At the DFT (r2SCAN) level, Pd8SeS (space group P-4) shows a N(E) within ~0.4 eV of E_F of 0.567 states/eV per atom and a mixing enthalpy with respect to P-421c Pd4Se and P-421c Pd4S of 0.652 meV atom⁻¹.

According to SevenNet-l3i5 (machine-learned potential), Cu-site Fe in TaNb4Cu4Si4 (space group I4/m) (1 out of 8) has a substitutional energy of 0.30 eV.

At the HISS level, Pt2CuGa (space group P4/mmm) shows a N(E) within ~0.4 eV of E_F of 0.188 states/eV per atom.

At the DFT (PBEsol) level, Sc2O3 (space group R-3c) shows a B_0 of 187 GPa. When Sc2O3 (Ia-3) is measured, the bulk modulus is 154 GPa.

At the r2SCAN+D3(BJ) level, Sn-site Ga in HfSnSe4 (space group P-3m1) (1 out of 6) shows an a of 3.762 Å, a lattice parameter c of 24.77 Å, an average distance from the dopant site to its 6 nearest neighbors of 2.614 Å and a per-atom volume change ΔV/V_0 of -1.668 %.

According to r2SCAN-L, Sc6Se5S (space group C2/m) has a N(E) within ~0.4 eV of E_F of 0.365 states/eV per atom.

According to MACE-MPA-0 (machine-learned potential), Ca2MnO4 (space group Pbam) has a lowest zone-center optical phonon frequency (negative if imaginary) of 128.1 cm⁻¹.

According to rev-vdW-DF2, Hf2Ti2SnS10 (space group C2/m) (remark: doubtful: it includes the strain energy of another functional's geometry) has a formation energy of -1.38 eV per atom.